First-principles data

ScCu deposited on InGaP$_2$ (001) by r2SCAN with HSE06 band edges (remark: this method failed its lab check) → Schottky barrier to the conduction band 0.50 eV, Schottky barrier to the valence band 1.24 eV
rutile-structured TiO$_2$ (110) with a Pb (001) overlayer by r2SCAN+rVV10 → interfacial separation 2.29 Å
LiAlO$_2$ (100) with an Ag (001) overlayer by r2SCAN+rVV10 with HSE06 band edges → Schottky barrier to the conduction band 2.41 eV
Al$_x$Ga$_{1-x}$Sb (x = 0.9375)/InAs, (001) orientation, at the in-plane lattice constant of InAs by HSE06 + spin-orbit coupling → ΔE$_c$ (second layer relative to the first layer) -1.350 eV, ΔE$_v$ (first layer relative to the second layer) 0.262 eV, calculated E$_g$(first layer) 1.387 eV, calculated E$_g$(second layer) 0.300 eV
a-HfSiO$_4$ covered by crystalline Ru by r2SCAN with HSE06 band edges (remark: a learned potential made the glass; doubtful) → Schottky barrier to the valence band 4.121 eV
monolayer arsenene on Td-WTe2 by r2SCAN+rVV10 with HSE06 band edges (remark: this method failed a lab check: a barrier's change between two contacts, against spectra) → Schottky barrier to the conduction band 1.175 eV, Schottky barrier to the valence band 0.929 eV
ZnTe (110)/InAs (110), fit 2 by r2SCAN+rVV10 with dielectric-dependent hybrid r2SCAN band edges (remark: this method missed its lab check) → ΔE$_v$ (film relative to the substrate) -0.30 eV, ΔE$_c$ (film relative to the substrate) 1.71 eV
AlGaN$_2$ (010) [wurtzite (10-10)]/LaNbO$_4$ (110) by r2SCAN+rVV10 with HSE06 band edges → ΔE$_v$ (film relative to the substrate) 1.00 eV, ΔE$_c$ (film relative to the substrate) 0.13 eV